Calculated properties

Within PBEsol ΔSCF on r2SCAN+rVV10 geometries, an N atom (bonded to 3 F, and to Ru of the surface) of intact adsorbed NF3 on bare (0001)-oriented ruthenium surface (surface coverage 0.99 nm⁻²) (remark: its lab check passed, but had no case like this; at best metastable, as a reacted form is lower) is found to have a N 1s BE (vs. E_F, one-point calibration to experiment) of 404.38 eV. Within RPBE on rescaled PBEsol geometries, the (301) surface of RuAl (Pm-3m) (unreconstructed, vicinal to Al-ended (100), lowest-energy edge termination in PBEsol at midway chemical potentials, whose least coordinated atom is Al with 6 neighbours, with 0.5 more Al atoms per period than the crystal and its terraces would have) (remark: not checked against measurements) is found to have a surface formation energy (chemical potentials midway between the pure elements' limits) of 1.6 J m⁻². The band of the antisymmetric Ge-H stretch of GeH3 bonded to Ge (2 modes per cell) at the reacting site after the step GeH4(g) → GeH3* + H* (at the two atoms of one dimer (bare Ge and bare Ge)) on Si(001)-(2×1) surface terminated with hydrogen except at the reaction site (2.4 nm² per periodic cell) was studied in DFT (PBEsol) (remark: not checked against measurements; the product may have lower forms), where its infrared band strength per cell for out-of-plane polarisation equals 16 km/mol. Within r2SCAN ΔSCF on r2SCAN+rVV10 geometries, a C atom (in C8H12Ir; bonded to H, 2 C and Ir; one of 4 alike) of the adsorbed product of the step O-H* + Ir(EtCp)(cod) → O-Ir(cod)* + EtCpH (cod = 1,5-cyclooctadiene) on hydroxylated α-cristobalite SiO2(101) (single silanols, 4.9 OH/nm²) (surface coverage 0.61 nm⁻²) (remark: its lab check passed, but had no case like this; the product may have lower forms) is found to have a C 1s BE (vs. E_vac of the adsorbate-free surface, one-point calibration to experiment) of 289.95 eV.